α-cristobalite SiO2(101) with 4.9 single silanols per nm², band of the symmetric N-H stretch of NH2 bonded to Hf (one mode per cell) at the reacting site after the step O-HfI3* + NH3 → O-HfI2(NH2)* + HI (earlier: HfI4 binds at O-H and loses I as HI), 1.6 nm² cell by r2SCAN+rVV10 (remark: not checked against measurements; the product may have lower forms) → integrated IR absorption intensity per cell, polarised along the surface normal 0.3 km/mol